β-Ge3N4 (P63/m) / r2SCAN meta-GGA / lowest optical phonon frequency at Γ (imaginary shown as negative): 112.6 1/cm / average high-frequency dielectric constant: 4.774
LiAlTe2 (lithium aluminum ditelluride) (R-3m) / PBE+D3(BJ) / lowest optical phonon frequency at Γ (imaginary shown as negative): 67.06 1/cm